DFT results

[DFT (r2SCAN)] AgCo3TaTi (R3m): ΔE_f = 0.10 eV atom⁻¹
[rev-vdW-DF2] stannic sulfide (SnS2) (R-3m), at 1 GPa: hole eff. mass (directional harmonic avg.) = 0.733 mₑ
[hybrid DFT (HSE06)] BrCsF2 (P63/mmc): ΔE_f = -1.84 eV atom⁻¹
[DFT-PBEsol] Br4Cl2RuTl2 (C2/m), -1.5% biaxial strain in the (010) plane: net spin moment = 0.22 Bohr magnetons per atom
[TM] Au2HgSiS3Se (Cm): hole eff. mass (directional harmonic avg.) = 0.436 mₑ
[SevenNet-0 (machine-learned potential)] KRbTeZn (F-43m): volume = 38.0 A^3/atom
[hybrid DFT (HSE06)] CuFeBr2I2 (P1): lattice parameter a = 6.307 Å, b-axis lattice constant = 6.342 Å, unit-cell parameter c = 6.948 Å, volumetric mass density = 4.002 g/cm³, average nearest-neighbor distance ⟨d_NN⟩ = 2.450 Å, shortest Cu–neighbor distance in the first coordination shell = 2.495 Å
[hybrid DFT (HSE06)] strontium titanium trioxide (SrTiO3) (Amm2), on the lattice of BaTiO3: theoretical E_g^dir = 4.436 eV, hole eff. mass (directional harmonic avg.) = 1.279 mₑ [experiment: unstrained SrTiO3 (cubic perovskite, Pm-3m): smallest direct gap = 3.75 eV]
[r2SCAN50] BaWO4 (Cmcm): theoretical energy gap = 6.43 eV
[DFT-PBEsol] CoGe2MnY (I-4m2): volumetric mass density = 7.319 g/cm³, average nearest-neighbor distance ⟨d_NN⟩ = 2.493 Å, lattice parameter a = 3.912 Å, unit-cell parameter c = 10.32 Å, mean bond length between the Co site and its 4 nearest neighbours = 2.356 Å
[r2SCAN+D3(BJ)] C7H8P4Te (P21): CBM effective mass = 4.04 mₑ
[hybrid DFT (HSE06)] tin ditelluride (SnTe2) (R-3m): theoretical energy gap = 0.00 eV
[hybrid DFT (HSE06)] As2NiPdY2 (Pmc21), +0.8% uniaxial strain along [010]: D(E) averaged from about 0.4 eV below to about 0.4 eV above E_F = 0.245 states/eV per atom
[BEEF-vdW] As2CaCePd2 (Pmma): net spin moment = 0.09 Bohr magnetons per atom
[mTASK] MnCu2Ga (P4/mmm): net spin moment = 0.00 Bohr magnetons per atom
[DFT (r2SCAN)] BaMoSe3 (P63/mmc): volume = 26.3 A^3/atom
[MACE-MPA-0 (machine-learned potential)] Al2InAs3 (Cmc21), +1.5% uniaxial strain along [001], other dimensions held: energy relative to the unstrained structure = 2.311 meV/atom, uniaxial stress (+ tensile, − compressive) = 1.931 GPa
[DFT (LDA)] MnNiSi (P63/mmc), at 1.5 GPa: D(E) averaged from about 0.2 eV below to about 0.2 eV above E_F = 0.822 states/eV per atom, spin polarization around the Fermi energy = -29.03 %, maximum atom-resolved spin moment = 1.749 μ_B, magnetocrystalline anisotropy energy (positive for an easy axis) = 0.029 meV/atom, uniaxial magnetocrystalline anisotropy constant K_u (positive for easy axis) = 0.440 MJ/m³, orbital moment m_orb of the most strongly magnetic element = 0.023 μ_B
[SevenNet-0 (machine-learned potential)] La2OsCuSi4 (Amm2): Hill shear modulus = 29.92 GPa, Young's modulus (Voigt–Reuss–Hill average) = 81.76 GPa, Poisson's ratio (Hill) = 0.366, longitudinal acoustic velocity (polycrystalline average) = 4.492 km s⁻¹, transverse acoustic velocity v_T in polycrystalline form = 2.062 km s⁻¹, Debye temperature from elastic constants = 259.2 K
[r2SCAN+D3(BJ)] C6H10Se6 (C2), at 6 GPa: hole eff. mass (directional harmonic avg.) = 2.265 mₑ
[DFT-PBEsol] Co6RhRu (Pmm2), -1% biaxial strain in the (001) plane: D(E) averaged from about 0.2 eV below to about 0.2 eV above E_F = 1.128 states/eV per atom, spin polarization around the Fermi energy = -7.93 %, maximum atom-resolved spin moment = 1.621 μ_B, mean biaxial stress (tension positive) = -4.822 GPa
[DFT (r2SCAN)] Cd2MgS2Se (Imm2): CBM effective mass = 0.19 mₑ
[HISS] Hf2MnPt9 (P4/mmm): net spin moment = 0.51 Bohr magnetons per atom
[DFT-PBEsol] Au6InSn2 (C2/m), +1.5% shear strain between [100] and [010]: D(E) averaged from about 0.2 eV below to about 0.2 eV above E_F = 0.354 states/eV per atom, energy relative to the unstrained structure = 0.368 meV/atom, shear stress = 0.387 GPa
[r2SCAN+D3(BJ)] PtS10Sn2V2 (P-3m1): spin polarization around the Fermi energy = 81.52 %, maximum atom-resolved spin moment = 1.285 μ_B
[DFT (r2SCAN)] La2Pd2Tl (P4/mbm) (remark: doubtful): D(E) averaged from about 0.2 eV below to about 0.2 eV above E_F = 0.511 states/eV per atom
[DFT (r2SCAN)] TaAs (I41md), -1% uniaxial strain along [100]: volume = 17.3 A^3/atom
[DFT (r2SCAN)] Mn2VGa3 (P4/mmm): volume = 13.8 A^3/atom
[r2SCAN+rVV10] MnSe5Ta (P21/m), no spin: volume = 20.7 A^3/atom
[MS-PBEl] Ag4Cu5Ti (P3m1) (remark: doubtful: it includes the strain energy of another functional's geometry): ΔE_f = 0.12 eV atom⁻¹
[DFT (r2SCAN)] F6NiSb (R-3), at 6 GPa (remark: doubtful: two programs disagree under PBEsol): 589 nm reflectivity = 20.52 %, n(193 nm) = 1.573
[MACE-MPA-0 (machine-learned potential)] Cu7Pt2 (Immm): Hill shear modulus = 52.78 GPa, Young's modulus (Voigt–Reuss–Hill average) = 142.1 GPa, Poisson's ratio (Hill) = 0.346, longitudinal acoustic velocity (polycrystalline average) = 4.342 km s⁻¹, transverse acoustic velocity v_T in polycrystalline form = 2.105 km s⁻¹, Debye temperature from elastic constants = 300.0 K